Q: What does HISS give for Al3Y2Si2 [C2/m]?
A: The density of states within about 0.2 eV of the Fermi level is 0.245 states/eV per atom.

Q: What does HISS+SOC give for Fe2P-type Pt2Ge?
A: The density of states within about 0.2 eV of the Fermi level is 0.173 states/eV per atom.

Task: estimate the LDA result for Ti2WSe6 [P-6m2].
Answer: density of states within about 0.2 eV of the Fermi level 0.317 states/eV per atom

Q: What does PBEsol give for Mn2FeTe4 [C2/m]?
A: The density of states within about 0.2 eV of the Fermi level is 0.725 states/eV per atom, the spin polarisation near the Fermi level is -18.68 % and the largest spin moment on one atom is 3.161 μB.